First-principles data

A defect pair of a N-for-O substitution and a N-for-O substitution in cubic yttrium(III) oxide (charge +3, spin 1/2, about C1 symmetry, nucleus: Y with 4 O at 2.15 to 2.19 Å and 2 N at 2.42 Å, 2.42 Å from the atom with the most spin) was studied in PBEsol on HSE06 geometries (remark: the isotropic part lacks core polarization), where its isotropic ⁸⁹Y hyperfine coupling a equals 6.01 MHz and its axial ⁸⁹Y hyperfine coupling b (A∥ = a + 2b) equals -5.04 MHz.